| Compound | Space group | Method | Result |
|---|---|---|---|
| Ag$_{2}$HgPbSTe$_{3}$ | Cm | TM | heat of formation 0.01 eV per atom |
| Pd2AgAl | P4/mmm | r2SCAN meta-GGA | density of states N(E) averaged over approximately E$_{F}$ ± 0.2 eV 0.284 states/eV per atom; ⟨v$_{F}$⟩ 9.213 10⁵ m/s; direction-averaged Drude plasma frequency 6.926 eV; bare in-plane plasma frequency ω$_{p}$,ab 6.370 eV; c-axis unscreened plasma energy 7.922 eV; ρ$_{0λ}$ averaged over transport directions 10.78 10⁻¹⁶ Ω m² |